amorphous HfO<sub>2</sub> with 6.7 OH per 100 Å² of surface, reaction O-H* + HfCpCl3 → O-Hf(C5H5)Cl2* + HCl (HfCpCl3 = trichloro(cyclopentadienyl)hafnium) at a full inhibitor layer of aniline (bound by aniline + OH* → C6H6N* + H2O; 4.2 per nm²), 1.19 nm² supercell | HSE06-D3(BJ)//r2SCAN+rVV10 (remark: not checked against measurements; one patch of a glass that a learned potential made) | ΔE<sub>r</sub> for non-interacting reactants going to non-interacting products 2.29 eV
clean (0001) facet of Ru, reaction Cu(hfac)2 → Cu(hfac)* + hfac* (Cu(hfac)2 = bis(hexafluoroacetylacetonato)copper), 1.57 nm² supercell | RPBE//r2SCAN+rVV10 (remark: not checked against measurements) | reaction energy before product desorption, relative to the separated reactants 0.14 eV